Calculated properties

At the r²SCAN level, 2D GeS (monolayer, SnS prototype) (at +1% biaxial strain, relaxed from a polar start) (remark: not checked against measurements) shows a valence-band maximum (VBM) vs. vacuum above the slab of -5.378 eV and an energy of the conduction band bottom with the top-side vacuum level set to zero of -3.271 eV.
At the HSE level, bromine replacing silicon in B20 ruthenium monosilicide (remark: a charge may not be stable; a further charge may be stable; this method missed its lab check) shows a highest thermodynamically stable charge state of 1 e.
According to optB88-vdW//r2SCAN+rVV10, the reaction [C2H3O2]* + Hf(MeCp)2Me2 → Me* + [C2H3O2]Hf(MeCp)2Me (Hf(MeCp)2Me2 = dimethylbis(methylcyclopentadienyl)hafnium) at a full inhibitor layer of acetic acid (bound by AcOH + NH2* → C2H3O2* + NH3; 4.3 per nm²) on amorphous Si3N4 with 4.3 NH2 and 4.3 NH per 100 Å² of surface (1.16 nm² cell) (remark: not checked against measurements; an unconfirmed saddle; its edge-sharing tetrahedra may be unusually reactive; one patch of a glass that a learned potential made; the slab has a lower form) has a TS energy relative to separated reactants of 1.33 eV and an activation energy Ea referenced to the adsorbed state of 2.54 eV.
According to scalar-relativistic LDA, a free pair of neutral lithium and technetium atoms (lowest electronic state found, classical scattering by the repulsive part of the potential, by centre-of-mass energy) (remark: not checked against measurements) has a momentum transfer cross-section σmt at a collision energy of 100 eV of 1.89 Å², a momentum transfer cross-section σmt at a collision energy of 300 eV of 1.01 Å², a momentum transfer cross-section σmt at a collision energy of 1000 eV of 0.441 Å² and a momentum transfer cross-section σmt at a collision energy of 3000 eV of 0.169 Å².
At the PBE0-D3(BJ)//ωB97X-D3(BJ) level, the gas-phase ion-pair formation e⁻ + nBuNH2 → nBu⁺ (rearranged) + NH2⁻ + e⁻ (parent molecule: butylamine) (remark: not checked against measurements) shows a thermodynamic energy threshold E_thr at 0 K of 10.00 eV.
At the r²SCAN level, CaPt5 [P6/mmm] (remark: not checked against measurements) shows a ρ₀λ product along a (constant mean free path approximation) of 14.3 ×10⁻¹⁶ Ω m², a ρλ along the c axis at constant λ of 8.53 ×10⁻¹⁶ Ω m² and a direction-averaged ρ₀λ product (constant mean free path approximation) of 11.7 ×10⁻¹⁶ Ω m².
At the r²SCAN level, slip by 1/2[1-10] on the (110) plane in zirconium(III) nitride [Fm-3m] (under 2% tensile biaxial strain in the plane) (remark: not checked against measurements) shows a γ_usf with in-plane atomic positions held fixed and relaxation along the plane normal of 1298 mJ/m², a u_max/u_slip on the γ-line, with relaxation only perpendicular to the slip plane of 0.35 and a maximum restoring stress, relaxation along the plane normal only of 20.83 GPa.
At the transition-state theory with Eckart tunneling on r2SCAN-D4//ωB97X-D3(BJ) level, the oxidative addition RhCl(PF3)(g) + SiH4(g) → RhH(SiH3)Cl(PF3)(g) (remark: the same calculation in ωB97M-V missed its lab check on rates; needs a change of spin, so may be far slower; may be far slower at low pressure; a path in another spin may be far faster) shows a log10 of the high-pressure-limit rate constant (cm³ molecule⁻¹ s⁻¹) for the triplet pathway at 100 °C of -12.2, a log10 of the high-pressure-limit rate constant (cm³ molecule⁻¹ s⁻¹) for the triplet pathway at 200 °C of -12.2, a log10 of the high-pressure-limit rate constant (cm³ molecule⁻¹ s⁻¹) for the triplet pathway at 300 °C of -12.2 and a log10 of the high-pressure-limit rate constant (cm³ molecule⁻¹ s⁻¹) for the triplet pathway at 400 °C of -12.1.
At the ωB97M-V/SMD//B3LYP-D4 with 12 explicit outer waters and a learned potential's vibrations level, the aqueous conversion of [Si(C2H4NO2)(OH)3] (trigonal bipyramidal, singlet, ligand bound by 1 O on N and 1 carbonyl O, protonated at amide N) to [Si(C2H4NO2)(OH)3] (tetrahedral, singlet, ligand bound by 1 O on N, protonated at amide N) (ligand, in any protonation state: acetohydroxamate) (remark: not checked against measurements; unsure by about 10 kJ/mol) shows a standard Gibbs energy change (ΔG°, 25 °C) of 14.0 kJ/mol.
At the r2SCAN+rVV10 level, the reaction O-H* + SiH3(nBu) → O-SiH2(nBu)* + H2 (SiH3(nBu) = butylsilane) on methylated a-SiO2 slab modeling SiOCH, bearing 2.8 Si-CH3 groups and 1.4 OH groups per nm² (1.45 nm² cell) (remark: one patch of a glass that a learned potential made; the slab may have a lower form) shows a q_Bader of the reacting O atom at the transition state of -1.55 e and a q_Bader of the reacting Si atom at the transition state of 2.88 e.
According to r2SCAN with semicore states, a Ga atom (bonded to 5 O at 1.84 to 2.07 Å) in low-density amorphous InGaZnO4 (4.75 g/cm³) (defect-free, quenched sample 5) (remark: such values missed their lab check; a learned potential made the glass) has a ⁷¹Ga quadrupolar coupling constant C_Q of -10.5 MHz.
According to RPBE//rev-vdW-DF2, the reaction MoO2Br2(g) + 5 SiH2I2(g) → MoSi2(s) + SiBr2(g) + 2 SiO(g) + 5 H2(g) + 5 I2(g) (remark: this method missed its lab check, putting depositions too far uphill) has a ΔE_elec of reaction of 8.55 eV, a ΔG_rxn (200 °C, each gas at 1 bar) of 4.41 eV, a ΔG_rxn (300 °C, each gas at 1 bar) of 3.63 eV and a ΔG_rxn (400 °C, each gas at 1 bar) of 2.84 eV.
According to HSE, O vacancy near the amorphous HfO2/amorphous InGaZn4O7 interface (0.8 Å into the amorphous HfO2 from interface 2, total charge +2, reaction: H in the O vacancy + H on a nearby anion → the vacancy + H2) (remark: one path at one site in one model; the reactants have a lower arrangement; the products have a lower arrangement; not checked against measurements) has a total-energy change from initial to final state of 0.14 eV.
At the LAK on r2SCAN geometries level, an O atom (of a hydroxyl; neighbours Ga at 1.89 Å (which has 5 O), In at 2.18 Å (5 O); H at 0.976 Å; 0.98 Å from the defect) at interstitial H (charge -1; as a hydroxyl; nearest metals Zn at 2.3 Å, Ga at 2.4 Å, In at 2.6 Å, In at 2.6 Å and In at 2.9 Å) in amorphous In-Ga-Zn-O (In:Ga:Zn = 10:1:1) (remark: such values missed their lab check; a learned potential made the glass; it may ionize in a larger cell; metals trap two of the electrons, and in HSE06 such forms are almost never as stable as charge +1; includes a lasting rearrangement of the glass; the sign means little, as η is near 1) shows a C_Q(¹⁷O) of -5.89 MHz and an asymmetry parameter η of the electric field gradient tensor of 0.95.
According to PBEsol (partly with r2SCAN force constants) + T-matrix and Boltzmann transport, yttrium replacing boron in zinc-blende boron monophosphide (neutral, Y relaxed off the site) (remark: the same calculation in r2SCAN missed its lab check; may not be converged in the phonon mesh; rough, as it's largely extrapolated to long waves; from a small supercell, whose images affect the defect strongly) has a lattice thermal conductivity at room temperature for a defect concentration of 1 × 10²¹ cm⁻³ of 30.7 W/m·K.
At the ωB97M-V//r2SCAN+rVV10 level, the etch reaction ScF3(s) + 2 HBr(g) → ScFBr2(g) + 2 HF(g) of ScF3 bulk [Pm-3m] (remark: only r2SCAN+rVV10 has a lab check's verdict) shows an overall ΔE per removed atom of 3.98 eV.
At the PBEsol ΔSCF on r2SCAN+rVV10 geometries level, an I atom (bonded to Ti, and to Ru of the surface) of intact adsorbed TiI4 on Ru(0001) surface with a 1/4 ML p(2×2) oxygen adlayer in hcp hollow sites (coverage 0.99 per nm²) (remark: not checked against measurements; partly dissociated, with a bond stretched by over 18%; at best metastable, as a reacted form is lower; a bond of the surface opens) shows a core-level I 3d5/2 binding-energy shift (relative to I bonded to Ti in gaseous titanium tetraiodide, after adding the adsorbate-free surface's work function) of -1.45 eV.
At the ωB97M-V/SMD//B3LYP-D4 with no outer waters level, aqueous [CdCl2(H2O)4] (octahedral, singlet) shows a highest occupied orbital eigenvalue εH of -9.967 eV, a lowest unoccupied MO energy (orbital may be spatially diffuse) of 0.444 eV, a Gibbs energy of solvation in a continuum solvent of -133.3 kJ/mol and a μ of 5.35 D.
At the HSE06 + Boltzmann transport with a constant relaxation time level, LaNi2Si2 [I4/mmm] (r2SCAN structure) (remark: the same calculation in r2SCAN missed its lab check on Hall coefficients for a constant mean free path) shows a normal Hall coefficient at 295 K (low field along a, negative for n-type conduction) of 1.86 ×10⁻¹⁰ m³/C, a low-field ordinary Hall coeff. (295 K, B ∥ c, n-type negative) of -1.75 ×10⁻¹⁰ m³/C and a direction-averaged ordinary low-field Hall coefficient RH at 295 K (negative for electrons) of 0.658 ×10⁻¹⁰ m³/C.
According to rev-vdW-DF2 on r2SCAN+rVV10 geometries, one Cl atom on free-standing pristine monolayer h-BN (where it lands) has a total m_spin of 1 μB.
According to r²SCAN, Cl_O in amorphous In-Ga-Zn-O (In:Ga:Zn = 1:2:1) (charge +1, as a chloride ion, with Cl bonded to Zn at 2.35 Å, Zn at 2.44 Å, Zn at 2.49 Å) (remark: a learned potential made the glass) has a highest local vibrational mode frequency of the defect (harmonic, frozen host) of 238 cm-1 and a net atomic charge of that Cl from Bader analysis of -0.66 e.
According to CCSD(T)//ωB97X-D3(BJ), the O-loss channel forming SOCl2⁻ in DEA to gaseous SO2Cl2 (remark: not checked against measurements) has a thermodynamic energy threshold E_thr at 0 K of 1.59 eV.
According to HSE06 on r2SCAN+rVV10 geometries, polar orthorhombic (Pca21) ZrO2 with Ti on 6.25% of the cation sites ((001) film at +1% biaxial strain, one quasi-random Zr30Ti2O64 cell, uniform polarization reversal with oxygen crossing the cation planes, through Pbcm) (remark: not checked against measurements) has a transition-state energy for polarization switching, relative to the initial polar state of 170.1 meV per formula unit.
According to r2SCAN+rVV10, MoO2Cl2 adsorbed on a full inhibitor layer of tris(dimethylamino)(methyl)silane (bound by SiMe(NMe2)3 + H* → SiC5H15N2* + C2H7N; 1.8 per nm²), less one molecule per cell, on amorphous Al2O3 surface with an OH density of 7.2 nm⁻² (1.11 nm² cell) (remark: one patch of a glass that a learned potential made; the slab has a lower form) has a closest approach of the molecule's Mo to any surface O atom of 2.19 angstrom, a closest approach of the molecule's O to any surface Al atom of 1.98 angstrom, an elevation of the precursor's Mo above the highest non-hydrogen atom of the undisturbed layer of -1.8 angstrom and a net Bader charge of the adsorbed molecule of -0.22 e.
At the rev-vdW-DF2//r2SCAN+rVV10 level, the reaction O-H* + Ru(dmbd)(CO)3 → O-Ru(CO)3(dmbd·H)* (Ru(dmbd)(CO)3 = tricarbonyl(2,3-dimethylbutadiene)ruthenium) on amorphous MoO3 with 4.1 OH/nm² (model of the native oxide on Mo) (1.46 nm² cell) (remark: not checked against measurements; a structure isn't fully relaxed; one patch of a glass that a learned potential made) shows a reaction energy before product desorption, relative to the separated reactants, with the surface annealed of -0.96 eV.
At the GGA-PBEsol level, the band of the Ge-H stretch of GeH bonded to three Si (one mode per cell) at the reacting site before the step I* + H* → HI(g) (at facing atoms of two dimer rows (Si-I and Ge-H)) on Si(001)-(2×1) surface terminated with hydrogen except at the reaction site (2.4 nm² cell) shows an average length of the bonds undergoing the stretching vibration of 1.544 angstrom.
According to LAK on r2SCAN geometries, an O atom (bonded to 2 In, 1 Ga and 1 Zn at 1.88 to 2.60 Å) in amorphous In-Ga-Zn-O (In:Ga:Zn = 2:1:1) (defect-free, quenched sample 7) (remark: such values missed their lab check; a learned potential made the glass; the sign means little, as η is near 1) has a C_Q(¹⁷O) of 2.32 MHz.
According to HISS, platinum replacing silicon in 4H-carborundum (on the hexagonal site of Si, net spin 0 μB at charge +2 and 1 μB at charge +1) (remark: such values missed their lab check) has an E_rel (q = +2, from the q = +1 geometry) of 0.31 eV, a Huang–Rhys factor in charge state +2, starting from the geometry of charge state +1 of 5.0, a ħΩ (charge +2, +2/+1 configuration coordinate) of 53 meV, an E_rel (q = +1, from the q = +2 geometry) of 0.33 eV, a Huang–Rhys factor in charge state +1, starting from the geometry of charge state +2 of 5.1 and a ħΩ (charge +1, +2/+1 configuration coordinate) of 56 meV.
At the r²SCAN level, a substitutional chromium impurity in diamond-cubic germanium (in its lowest form at each charge) shows a lowest principal elastic dipole moment at charge -1 and EF = Ev (positive sign: defect expands the lattice) of -1.7 eV, an elastic dipole P_mid (intermediate eigenvalue, positive for outward expansion of the crystal), charge -1, EF = VBM of -0.9 eV and a maximum principal elastic dipole, charge -1, EF − E_VBM = 0 (positive for expansion) of 6.7 eV.
According to harmonic transition-state theory on optB88-vdW//rev-vdW-DF2, the reaction 2 NH2* → NH3* + NH* on Mo/N-terminated β-Mo2N(001) (remark: the same calculation in rev-vdW-DF2 missed its lab check on barriers; the program warned about an electronic state; the barrier may be too low, as DFT didn't follow the whole path) has a log10 kb (s⁻¹ per site, unit coverages) at 300 °C of 6.4.
According to ωB97M-V//ωB97X-D3(BJ), the gas-phase silylation Ru(EtCp)2 + SiH4 → Ru(EtCp)(SiH3) + EtCpH (EtCpH: 1-ethylcyclopentadiene) (remark: not checked against measurements) has a reaction enthalpy ΔHr (298 K) of 300.8 kJ/mol, a free enthalpy of reaction ΔrG at 100 °C and 1 bar of 275.2 kJ/mol, a free enthalpy of reaction ΔrG at 200 °C and 1 bar of 268.0 kJ/mol, a free enthalpy of reaction ΔrG at 300 °C and 1 bar of 260.8 kJ/mol and a free enthalpy of reaction ΔrG at 400 °C and 1 bar of 253.5 kJ/mol.
At the r2SCAN+rVV10 level, lanthanum-doped wurtzite Zn0.67Mg0.33O (12.5% of the cation sites) with 6.25% compensating cation vacancies (stress-free, one quasi-random Zn23Mg16La6O48 cell, single domain) (remark: this method missed its lab check) shows a piezo coefficient d33 of 15.0 pm/V, a piezo coefficient d31 of -5.5 pm/V, a piezo coefficient d15 of -10.0 pm/V and a d33,f piezo coefficient of a clamped thin film (c-axis direction) of 9.44 pm/V.